Task: estimate the PET-MAD-S 1.6 (machine-learned potential) result for Au2Ga2SeTe3 [Fmm2] (remark: doubtful: it relaxed to a cell whose proportions differ from the given one's by over 8%; without LO-TO splitting).
Answer: highest Γ-point phonon frequency 262 cm^-1

Q: What does WC give for RbAgI2 [P-3m1] (at 3 GPa)?
A: The calculated electronic band gap is 2.43 eV.